[DFT-HSE06] strontium zinc oxide(10-10) surface (P3121), film thickness 6.5 Å: ionization energy = 5.17 eV
[DFT-r2SCAN] IrBi2 (C2/m), (001) surface, 5.8 Å film (remark: doubtful: the cells may differ in a second way, such as a distortion that only some of them made, so their differences needn't come from the stated change): N(E) within ~0.2 eV of E_F = 0.747 states/eV per atom
[DFT-r2SCAN] BaSr4Ca8 (C2/m): N(E) within ~0.4 eV of E_F = 1.169 states/eV per atom, polycrystalline shear modulus in the Voigt-Reuss-Hill approximation = 6.82 GPa, E_Hill = 17.68 GPa, Poisson's ratio (Voigt–Reuss–Hill average) = 0.296, polycrystalline longitudinal sound velocity = 3.335 km/s, polycrystalline shear wave velocity = 1.794 km/s
[DFT-HSE06] RhPt5, (100)-oriented film, approximately 10 Å thick, with Pd on the outermost Pt sites: calculated energy gap = 0.00 eV
[DFT-HSE06] Ba4AsSe2 (Cmcm): calculated energy gap = 0.00 eV
[DFT-HSE06] HfSc2Pt2Ag3 (Amm2): K_0 = 109 GPa
[DFT-PBEsol] Mg2Zr2Zn (I4/mmm): K_0 = 70 GPa
[DFT-r2SCAN] PdPtAg2O4 (P2/m): average distance from Pd to its 4 nearest neighbors = 2.024 Å, average distance from Pt to its 4 nearest neighbors = 2.015 Å
[r2SCAN+rVV10] Zr10MnSb5 (C2): N(E) within ~0.4 eV of E_F = 0.747 states/eV per atom, spin polarisation in the vicinity of the Fermi level = -0.12 %, max. atomic spin moment m_s = 3.672 μB
[r2SCAN+D3(BJ)] Hf2Zr2TiSe10 (P3m1): a-axis lattice constant = 3.729 Å, lattice parameter c = 30.74 Å
[r2SCAN+rVV10] In3AlO6 (P-6m2), (11-20) surface, 3.4 Å film: surface energy = 1.14 J m-2
[DFT-PBEsol] In4GaAs5(100) surface (I-4), film thickness 9.5 Å: ionization energy = 4.71 eV